Computed values

Formula & Case & Method & Remark & Mean bond length ⟨r⟩ of the stretching bonds [Å] \\
\hline
hydroxylated α-cristobalite SiO2(101) (single silanols, 4.9 OH/nm²) & band of the Hf-O stretch of OH bonded to Al and Hf (mixed with the Al-O stretch of OH bonded to Al and Hf; one mode per cell) at the reacting site after the step Hf-O-H* + AlMe3 → Hf-O-AlMe2* + CH4 (earlier: HfCl4 binds at O-H and loses Cl as HCl, then H2O replaces the grafted group's Cl with OH, releasing HCl (three times)), lateral cell size 1.6 nm² & rev-vdW-DF2 & the product may have lower forms & 2.078 \\
hydroxylated monoclinic HfO2(001), with 7.6 bridging OH per nm² & band of the antisymmetric Mo-O stretch of O bonded to two Hf and Mo (mixed with the symmetric Hf-O stretch of O bonded to two Hf and Mo; the lower in wavenumber of 2 such; one mode per cell) at the reacting site after the step O-H* + O-MoO2Cl* → (O)2MoO2* + HCl (earlier: MoO2Cl2 binds at O-H and loses Cl as HCl), 1.1 nm² cell & rev-vdW-DF2 & the product may have lower forms & 1.987 \\
Al2O3(0001) (α phase, bare surface) & band of the antisymmetric Si-C stretch of CH3 bonded to Si (mixed with the rock of CH3 bonded to Si; skeletal bend at Si bonded to two C, N and O; the higher in wavenumber of 2 such; one mode per cell) at the reacting site after the step SiMe2(NMe2)2 → SiMe2(NMe2)* + NMe2*, lateral cell size 1.4 nm² & rev-vdW-DF2 & other bonds also changed, which the equation doesn't show; the product may have lower forms & 1.851 \\
amorphous InGaZnO4 with 6.9 OH per nm² & band of the Ga-O stretch of OH bonded to Ga (one mode per cell) at the reacting site after the step O-AlCl2* + H2O → O-AlCl(OH)* + HCl (earlier: AlCl3 monomer binds at O-H and loses Cl as HCl), 1.2 nm² cell & r²SCAN+rVV10 & one small patch, and a learned potential made the glass; the product may have lower forms & 1.830 \\
β-Si3N4(0001) with surface densities of 6.0 nm⁻² for NH2 and 6.0 nm⁻² for NH & band of the symmetric N-H stretch of NH2 bonded to Hf and N (one mode per cell) at the reacting site after the step N-HfCl3* + N2H4 → N-HfCl2(NHNH2)* + HCl (earlier: HfCl4 binds at N-H and loses Cl as HCl), lateral cell size 1.5 nm² & rev-vdW-DF2 & the product may have lower forms & 1.026 \\
2×1-reconstructed (100) face of silicon with one hydrogen atom chemisorbed on every dimer atom & band of the Mo-Cl stretch of Cl bonded to Mo (one mode per cell) at the reacting site after the step Si-H* + MoOCl4 → Si-MoOCl3* + HCl, lateral cell size 1.2 nm² & rev-vdW-DF2 & the product may have lower forms & 2.293 \\